Benchmark for LaOCl (P4/nmm)

Density: calculated: PBEsol 5.578 g/cm³; LDA 5.744 g/cm³ | experiment: 5.41 g/cm³
Formation energy: calculated: PBE+D3 -3.307 eV/atom; PBEsol -3.269 eV/atom; SevenNet-0 (machine-learned potential) -3.237 eV/atom | experiment: -1011 kJ/mol, or -3.493 eV/atom (formation enthalpy)